the SWSe/SeWS bilayer of Janus WSSe in the AbA BcB configuration (in-plane lattice strained +4% along both axes, site letters run upward, cations lowercase and anions uppercase) was studied in HSE06 on r2SCAN+rVV10 geometries (remark: not checked against measurements), where its calculated E_gap equals 1.1 eV.